First-principles data

an isolated pair of neutral Sc and Sr atoms, lowest electronic state found, relative to the separate atoms; scalar-relativistic ωB97M-V (remark: not checked against measurements); interatomic potential at 0.25 Å 8540.7 eV; interatomic potential at 0.3 Å 5616.7 eV; interatomic potential at 0.35 Å 3916.4 eV; interatomic potential at 0.4 Å 2703.7 eV; interatomic potential at 0.45 Å 1914.4 eV; interatomic potential at 0.5 Å 1402.1 eV
an isolated pair of neutral Se and La atoms, lowest electronic state found, relative to the separate atoms; scalar-relativistic CCSD(T) (remark: not checked against measurements); interatomic potential at 0.4 Å 5180.2 eV; interatomic potential at 0.45 Å 3659.7 eV; interatomic potential at 0.5 Å 2678.6 eV; interatomic potential at 0.6 Å 1540.7 eV; interatomic potential at 0.8 Å 556.5 eV; interatomic potential at 0.9 Å 350.3 eV
free pair of neutral argon and barium atoms, most stable electronic state found, E = 0 for the dissociated atoms; scalar-relativistic CCSD(T) (remark: not checked against measurements); interatomic potential at 0.4 Å 3188.6 eV; interatomic potential at 0.45 Å 2327.1 eV; interatomic potential at 0.5 Å 1744.9 eV; interatomic potential at 0.6 Å 1005.8 eV; interatomic potential at 0.7 Å 613.2 eV; interatomic potential at 0.8 Å 401.2 eV
free pair of neutral silicon and barium atoms, most stable electronic state found, E = 0 for the dissociated atoms; scalar-relativistic PBE0 (remark: not checked against measurements); interatomic potential at 2 Å 1.529 eV; interatomic potential at 2.2 Å -0.236 eV; interatomic potential at 2.4 Å -1.080 eV